Computed values

[HSE] α-quartz silicon dioxide, As–vacancy defect pair (AsSi–VO), charge 0, spin 1/2, about C1 symmetry, nucleus: O with 2 Si at 1.62 Å, 1.62 Å from the atom with the most spin, the lower in isotropic coupling's size of 2 such: smallest-magnitude principal value of the ¹⁷O hyperfine tensor = -41.5 MHz, ¹⁷O A-tensor eigenvalue of intermediate magnitude = -42.5 MHz, largest-magnitude principal value of the ¹⁷O hyperfine tensor = -69.4 MHz, core-polarization contribution to the ¹⁷O isotropic hyperfine coupling constant = 6.33 MHz
[HSE] monoclinic hafnium dioxide (P2₁/c, no. 14), Co substituting for Hf (CoHf), charge +2, spin 3/2, about C1 symmetry, nucleus: O with 3 Hf at 2.13 to 2.20 Å, 2.9 Å from the atom with the most spin (remark: a lower, rearranged state exists; the ground state is unsure): smallest-magnitude principal value of the ¹⁷O hyperfine tensor = 22.9 MHz, ¹⁷O A-tensor eigenvalue of intermediate magnitude = 23.4 MHz, largest-magnitude principal value of the ¹⁷O hyperfine tensor = -96.3 MHz, core-polarization contribution to the ¹⁷O isotropic hyperfine coupling constant = 34.0 MHz